DFT results

InSbS (C2/m, #12) was studied in HSE06 hybrid DFT, where its calculated least direct gap equals 1.89 eV. Within HSE06 hybrid DFT, Te₂Se (P2/c, #13) is found to have a calculated least direct gap of 1.47 eV. Within HSE06 hybrid DFT, Ta₇LaO₁₉ (P-6c2, #188) is found to have a calculated least direct gap of 4.72 eV and a calculated band gap with spin-orbit coupling of 4.59 eV. Within r²SCAN+rVV10, IrSn₃F₃ (Im-3, #204) is found to have a calculated least direct gap of 1.31 eV. Mg₁₃Se₇S₆ (P6₃, #173) was studied in HSE06 hybrid DFT, where its calculated least direct gap equals 3.96 eV. ZrPb₂Ba₂O₆ (R-3, #148) was studied in HSE06 hybrid DFT, where its calculated least direct gap equals 3.56 eV and its calculated band gap with spin-orbit coupling equals 3.09 eV. Within HSE06 hybrid DFT, GaAl4P5 (R3m) is found to have a calculated least direct gap of 3.08 eV and a calculated band gap with spin-orbit coupling of 2.17 eV. Within HSE06 hybrid DFT, Sn₂CdO₅ (Cmcm, #63) is found to have a calculated least direct gap of 2.32 eV. TiFeCoAl (F-43m) was studied in HSE06 hybrid DFT, where its calculated least direct gap equals 1.45 eV. Within HSE06 hybrid DFT, CdMgGe₂As₄ (I-4, #82) is found to have a calculated least direct gap of 1.11 eV. Within r2SCAN meta-GGA, Rb22Ca5O16 (Pm) is found to have a calculated least direct gap of 1.99 eV. VInO₄ (I4₁/amd, #141) was studied in HSE06 hybrid DFT, where its calculated least direct gap equals 4.16 eV.